Simulation summary

## aluminum bismuth selenide Al5Bi3Se3 (Pmm2)
MS1 results
theoretical band gap: 0.4 eV

## In4AsPSb2 (Cm), +3.6% shear deformation between [010] and [100]
DFT-r2SCAN results
remark: doubtful: the gap is so narrow that the bands may be crossed or inverted
theoretical band gap: 0.0 eV

## potassium cadmium zinc phosphide K2CdZnP2 (P-6m2)
DFT-HSE06 results
theoretical band gap: 0.9 eV

## indium aluminum nitride InAl2N3 (P3m1)
DFT (LDA) results
theoretical band gap: 1.3 eV